r2SCAN run on SrCaHf2N4 (P4mm), -0.8% biaxial strain in the (001) plane finished: wavenumber of the lowest-lying optical phonon at the Brillouin zone centre (negative if imaginary) = -45.56 cm^-1, average ε∞ = 5.996, orientationally averaged refractive index in the long-wavelength limit = 2.449, optical anisotropy Δn (ne − no) = 0.033
r2SCAN run on BeSn2ZnTe4 (C2/m) finished: wavenumber of the lowest-lying optical phonon at the Brillouin zone centre (negative if imaginary) = -173.6 cm^-1